First-principles data

CCSD(T)//PBE0-D3(BJ) gives the gas-phase reaction [PbCl2]2 → 2 PbCl2 (remark: not checked against measurements) a dissociation enthalpy at 298 K of 128.0 kJ/mol.
r²SCAN-D4//PBE0-D3(BJ) predicts that the gas-phase reaction [GaEt3]2 → 2 GaEt3 (remark: the dimer is a loose pair) has a dissociation enthalpy at 298 K of 29.6 kJ/mol.
PBE0-D3(BJ) gives the gas-phase reaction [Al(vinyl)Cl2]2 → 2 Al(vinyl)Cl2 (remark: not checked against measurements) a dissociation enthalpy at 298 K of 125.4 kJ/mol and a reaction entropy at 298 K and 1 bar of 188 J/(mol K).
ωB97M(2)//PBE0-D3(BJ) gives the gas-phase reaction [Mg(Me-amd)2]2 → 2 Mg(Me-amd)2 (Me-amd: N,N'-dimethylacetamidinato) (remark: not checked against measurements) a dissociation enthalpy at 298 K of 130.8 kJ/mol.
ωB97M-V//PBE0-D3(BJ) gives the gas-phase reaction [AlMe2(OH)]2 → 2 AlMe2(OH) (remark: not checked against measurements) a dissociation enthalpy at 298 K of 228.9 kJ/mol, a Gibbs energy of reaction at 298 K and 1 bar of 166 kJ/mol, a Gibbs energy of reaction at 500 K and 1 bar of 123 kJ/mol and a Gibbs energy of reaction at 700 K and 1 bar of 81 kJ/mol.
ωB97M-V//PBE0-D3(BJ) gives the gas-phase reaction [BHCl2]2 → 2 BHCl2 (remark: not checked against measurements) a dissociation enthalpy at 298 K of 6.5 kJ/mol, a Gibbs energy of reaction at 298 K and 1 bar of -48 kJ/mol, a Gibbs energy of reaction at 500 K and 1 bar of -86 kJ/mol and a Gibbs energy of reaction at 700 K and 1 bar of -123 kJ/mol.
PBE0-D3(BJ) gives the gas-phase reaction [Ti(SMe)4]2 → 2 Ti(SMe)4 (remark: not checked against measurements) a dissociation enthalpy at 298 K of 147.7 kJ/mol and a reaction entropy at 298 K and 1 bar of 274 J/(mol K).
ωB97M(2)//PBE0-D3(BJ) predicts that the gas-phase reaction [V(OH)4]2 → 2 V(OH)4 (remark: not checked against measurements; a ground state's spin is unsure) has a dissociation enthalpy at 298 K of 100.6 kJ/mol.